We ran DFT-r2SCAN on a neutral tin antisite on the zinc site in BaSnZnSb₂ [Cc, no. 9] (30 atoms per supercell) and found that its average displacement of first-nearest-neighbor atoms away from the defect site is 0.204 Å and its largest atomic shift in the host crystal is 0.358 Å.
When a neutral Pd-on-Fe antisite in FePd3 [I4/mmm] (32-atom cell) is calculated with DFT-PBEsol, the average displacement of first-nearest-neighbor atoms away from the defect site is 0.029 Å and the largest atomic shift in the host crystal is 0.043 Å.
We ran DFT-r2SCAN on a neutral Pt vacancy (site 1 of 5) in RuPt14Pd [P4/mmm] (32-atom cell) and found that its average displacement of first-nearest-neighbor atoms away from the defect site is -0.067 Å and its largest atomic shift in the host crystal is 0.078 Å.
We ran DFT-r2SCAN on a neutral tin-site vacancy in Ti₃SnC [Cmcm, no. 63] (30 atoms per supercell) and found that its average displacement of first-nearest-neighbor atoms away from the defect site is -0.027 Å and its largest atomic shift in the host crystal is 0.146 Å.
When a neutral iridium-site vacancy in RuIrO₄ [Cmmm, no. 65] (24 atoms per supercell) is calculated with DFT-r2SCAN, the average displacement of first-nearest-neighbor atoms away from the defect site is 0.173 Å and the largest atomic shift in the host crystal is 0.217 Å.
We ran DFT-PBEsol on a neutral tellurium-site vacancy (site 2 of 2) in Co₂PdNiTe₆ [R3, no. 146] (30 atoms per supercell) and found that its average displacement of first-nearest-neighbor atoms away from the defect site is 0.115 Å and its largest atomic shift in the host crystal is 0.230 Å.
We ran DFT-r2SCAN on a neutral ruthenium-site vacancy in Ba₂RuN₂ [I4/mmm, no. 139] (25 atoms per supercell) and found that its average displacement of first-nearest-neighbor atoms away from the defect site is 0.637 Å and its largest atomic shift in the host crystal is 0.698 Å.
We ran DFT-r2SCAN on a neutral tin-site vacancy in ordered Si₀.₅Ge₀.₃₇₅Sn₀.₁₂₅ [Cmm2, no. 35] (32 atoms per supercell) and found that its average displacement of first-nearest-neighbor atoms away from the defect site is -0.395 Å and its largest atomic shift in the host crystal is 0.524 Å.
When a neutral Sb vacancy in Ga4PAs2Sb [Amm2] (32-atom cell) is calculated with DFT-r2SCAN, the average displacement of first-nearest-neighbor atoms away from the defect site is -0.291 Å and the largest atomic shift in the host crystal is 0.671 Å.
We ran DFT-r2SCAN on a neutral hafnium antisite on the aluminum site in Hf₃Rh₂NiInAl₂ [Cm, no. 8] (27 atoms per supercell) (remark: doubtful: the result may have an error that comes from the set-up or the analysis) and found that its average displacement of first-nearest-neighbor atoms away from the defect site is 0.155 Å.
We ran DFT-r2SCAN on a neutral Al vacancy in Al2Si2O7 [P21/c] (44-atom cell) and found that its average displacement of first-nearest-neighbor atoms away from the defect site is 0.250 Å and its largest atomic shift in the host crystal is 0.483 Å.
When a neutral Ti-on-V antisite (site 2 of 2) in TiV2MoN4 [P3m1] (32-atom cell) is calculated with DFT-r2SCAN, the average displacement of first-nearest-neighbor atoms away from the defect site is 0.022 Å and the largest atomic shift in the host crystal is 0.026 Å.
We ran DFT-r2SCAN on a neutral oxygen-site vacancy in YMn₇O₁₂ [Im3̄, no. 204] (40 atoms per supercell) (remark: not the ground state) and found that its average displacement of first-nearest-neighbor atoms away from the defect site is -0.051 Å and its largest atomic shift in the host crystal is 0.236 Å.
When a neutral Mg vacancy in Mg3Zn4O7 [R3] (28-atom cell) is calculated with DFT-r2SCAN, the average displacement of first-nearest-neighbor atoms away from the defect site is 0.222 Å and the largest atomic shift in the host crystal is 0.227 Å.
We ran DFT-r2SCAN on a neutral rhodium antisite on the palladium site in RhPd₂Cu₅ [I4/mmm, no. 139] (32 atoms per supercell) and found that its average displacement of first-nearest-neighbor atoms away from the defect site is -0.009 Å and its largest atomic shift in the host crystal is 0.075 Å.
We ran DFT-r2SCAN on a neutral Ag vacancy (site 2 of 4) in AgAl [I4mm] (24-atom cell) and found that its average displacement of first-nearest-neighbor atoms away from the defect site is -0.043 Å and its largest atomic shift in the host crystal is 0.107 Å.
We ran DFT-r2SCAN on a neutral tin antisite on the tungsten site in ordered WSnS₃.₅Se₀.₅ [Cm, no. 8] (36 atoms per supercell) and found that its average displacement of first-nearest-neighbor atoms away from the defect site is 0.219 Å and its largest atomic shift in the host crystal is 0.733 Å.
When a neutral S-on-Re antisite in MoReS2Te2 [Imm2] (24-atom cell) is calculated with DFT-r2SCAN, the average displacement of first-nearest-neighbor atoms away from the defect site is -0.134 Å and the largest atomic shift in the host crystal is 0.289 Å.
When a neutral Ta vacancy in Ta2Mo3 [R-3m] (35-atom cell) is calculated with DFT-r2SCAN (remark: doubtful: the result may have an error that comes from the set-up or the analysis), the average displacement of first-nearest-neighbor atoms away from the defect site is -0.023 Å.
We ran DFT-PBEsol on a neutral palladium-site vacancy (site 3 of 4) in Mn₂Pd₉Al [P4/mmm, no. 123] (48 atoms per supercell) and found that its average displacement of first-nearest-neighbor atoms away from the defect site is -0.044 Å and its largest atomic shift in the host crystal is 0.062 Å.
When a neutral arsenic-site vacancy (site 1 of 3) in Ga₄BAs₃Sb₂ [R3m, no. 160] (40 atoms per supercell) is calculated with DFT-r2SCAN, the average displacement of first-nearest-neighbor atoms away from the defect site is -0.618 Å and the largest atomic shift in the host crystal is 2.514 Å.
We ran DFT-r2SCAN on a neutral ruthenium-site vacancy in ScRu₂P₂ [I4/mmm, no. 139] (25 atoms per supercell) and found that its average displacement of first-nearest-neighbor atoms away from the defect site is -0.098 Å and its largest atomic shift in the host crystal is 0.099 Å.
When a neutral iridium antisite on the tellurium site (site 2 of 2) in La₈Ir₃Te₄Se [R3̄m, no. 166] (32 atoms per supercell) is calculated with DFT-r2SCAN, the average displacement of first-nearest-neighbor atoms away from the defect site is -0.286 Å and the largest atomic shift in the host crystal is 0.335 Å.
We ran DFT-r2SCAN on a neutral Na vacancy in NaMoCl6 [R-3] (32-atom cell) and found that its average displacement of first-nearest-neighbor atoms away from the defect site is -0.031 Å and its largest atomic shift in the host crystal is 0.106 Å.